InAu (P4/mmm) (+2% [001] uniaxial strain) was studied in DFT-PBE, where its volume equals 21.5 Å³ per atom.

Within DFT-r2SCAN, SnNiCe (P6₃/mmc) (at a pressure of 1 GPa) is found to have a change in volume of -1.202 %.

A 2D slab of GaTe was studied in HSE06@PBE, where its computed band gap equals 2.02 eV.

Within DFT-PBE, ordered W₀.₅Mo₀.₅O₃ (P4mm) is found to have a lattice constant a of 5.312 Å, a lattice constant c of 4.094 Å, a density of 5.402 g/cm³ and a mean distance to the nearest neighbour of 1.812 Å.

InSbSeTe₂ (R3m) (-1.5% [11̄00] uniaxial strain) was studied in PBE+D3(BJ), where its lattice constant a equals 4.142 Å, its lattice constant c equals 28.81 Å, its density equals 6.582 g/cm³, its mean distance to the nearest neighbour equals 2.883 Å, its shortest distance from In to its first shell of neighbours equals 2.735 Å and its longest distance from In to its first shell of neighbours equals 3.075 Å.

In experiments on ZnO (P63mc), the shear modulus is 45.6 GPa (polycrystal, 298 K, density 5700 kg/m3, read from graph) and the Young's modulus is 123.6 GPa (single crystal, 298 K). rock-salt ZnO was studied in MACE-MPA-0 (machine-learned potential), where its shear modulus (Hill average) equals 67.05 GPa, its Young's modulus (Hill average) equals 179.2 GPa, its elastic constant C11 equals 241.7 GPa, its elastic constant C12 equals 153.1 GPa and its elastic constant C44 equals 88.50 GPa.

Within DFT-PBEsol, ZnMgSiO₄ (Imma) (-1.6% (001) biaxial strain) is found to have a lattice constant a of 5.539 Å, a lattice constant b of 5.667 Å, a lattice constant c of 8.668 Å, a density of 4.438 g/cm³, a mean distance to the nearest neighbour of 1.850 Å and a shortest distance from Zn to its first shell of neighbours of 2.017 Å.

NbVO₄ (Cmmm) (magnetic ordering: ferromagnetic) was studied in DFT-PBEsol (remark: doubtful), where its largest spin moment on one atom equals 1.183 μB.

Within DFT-HSE06, cubic perovskite CsCdF3 (Pm-3m) (-2.4% biaxial strain in the (001) plane, other dimensions held) is found to have a computed band gap of 5.47 eV.

Within DFT-PBEsol, HfTi7N8 (P2/m) is found to have a formation energy of -1.95 eV per atom.

CuTaO3 (R-3c) was studied in DFT-PBE, where its density equals 8.576 g/cm³, its mean distance to the nearest neighbour equals 2.016 Å, its lattice constant a equals 5.233 Å, its lattice constant c equals 14.33 Å and its mean distance from the Cu site to its 6 nearest neighbours equals 2.452 Å.

Within DFT-PBEsol, ordered In₀.₅Ga₀.₅P (Amm2) is found to have a volume of 22.6 Å³ per atom.